Formula	Space group	Case	Functional	Remark	Result	lab value
AuGa3	Amm2	-	optB86b-vdW	doubtful: it includes the strain energy of another functional's geometry	formation energy per atom 0.0 eV/atom	-
InAuO	Cmme	-	revPBE	-	computed bandgap energy 0.0 eV	-
Sb₂SeTe₂	-	2D slab, uniaxially strained by +1% along a shortest lattice vector	PET-OMat-S (machine-learned potential)	-	strain energy 0.444 meV/atom; in-plane uniaxial stress (+ tensile, − compressive) 0.442 N/m	-
Al₂Ir	#139	-	r²SCAN+rVV10	-	density of states within about 0.2 eV of the Fermi energy 0.312 states/eV per atom; mean carrier speed at the Fermi energy 5.683 10⁵ m/s	-
AgCuCo	I4mm	at 3 GPa	RPBE	-	net magnetic moment μ 0.5 Bohr magnetons per atom	-
Ta2O5	Pmm2	-	PBE	-	lattice parameter a 3.866 Å; unit-cell parameter b 7.416 Å; c 6.231 Å; ρ 8.215 g cm⁻³; mean nearest-neighbour (NN) spacing 1.949 Å; min. NN distance for Ta 1.929 Å	Ta2O5 (orthorhombic): density = 8 g/cm³
WZr₃HfC₅	#160	uniaxially strained by -3% along [112̄0]	PBEsol	-	density of states within about 0.2 eV of the Fermi energy 0.231 states/eV per atom; strain energy 15.81 meV/atom; stress along the uniaxial loading direction (positive for tension) -14.21 GPa	-
ZnAgMgSi	#216	-	PBEsol	-	volume 16 A^3/atom	-
cubic strontium difluoride	-	+2% biaxial strain parallel to (110)	PBEsol	-	computed bandgap energy 6.7 eV	-
YCd4PO4	P4/mmm	+2.4% biaxial strain in the (001) plane, other dimensions held	rev-vdW-DF2	doubtful: it includes the strain energy of another functional's geometry	strain energy 20.43 meV/atom	-
Sc2Ge2Te5	P-3m1	+4.5% biaxial strain in the (0001) plane	LDA	-	computed minimum direct band gap 0.525 eV	-
K4Li2AsP	Amm2	+1.5% biaxial strain in the (001) plane	HSE06@PBE	-	computed minimum direct band gap 1.563 eV	-
MoNbS₃Se	#156	-	r2SCAN	doubtful: it includes the strain energy of another functional's geometry	formation energy per atom -1.0 eV/atom	-
Co₆NbW	#187	-	PBEsol	doubtful	volume 11 A^3/atom	-
InBi	F-43m	+3% biaxial strain in the (110) plane, other dimensions held	PBEsol	-	mean nearest-neighbour (NN) spacing 2.953 Å; minimum distance from Bi to its nearest neighbors 2.953 Å; maximum distance from Bi to its first-shell neighbors 2.968 Å	-
SnTiS₄	#7	in the unit cell of ZrSnS₄	PBEsol	-	computed minimum direct band gap 0.483 eV	-
TiNi5	F-43m	on the lattice of ZrNi5	PBE	-	density of states within about 0.2 eV of the Fermi energy 1.120 states/eV per atom	-
LaCBr	-	sheet	r2SCAN	-	density of states within about 0.2 eV of the Fermi energy 0.333 states/eV per atom	-
Ni₂LiO₂F	#129	-	r2SCAN	-	net magnetic moment μ 0.0 Bohr magnetons per atom	-
WSSe	-	2D slab	PBEsol	doubtful	valence band maximum below the vacuum level 5.8 eV	-
TaBaO₃	#221	-	SevenNet-0 (machine-learned potential)	-	isotropic shear modulus μ (Hill approximation) 78.24 GPa; modulus of elasticity (Hill average) 203.4 GPa; elastic stiffness coefficient c11 312.5 GPa; elastic stiffness coefficient c12 97.74 GPa; elastic stiffness coefficient c44 63.17 GPa	-
Li2O	Fm-3m	+1.2% biaxial strain in the (001) plane	PBEsol	-	ε(0) 8	unstrained Li2O (Fm-3m): static permittivity = 6 (at 7-15 GHz, before irradiation, microwave cavity perturbation)
SnGeSi	#8	-0.8% biaxial strain parallel to (001)	PBE	-	strain energy 1.326 meV/atom; average in-plane stress (tensile positive) -0.949 GPa	-
ZnMnTe₂	#160	-	PBEsol	not the ground state	net magnetic moment μ 1.2 Bohr magnetons per atom	-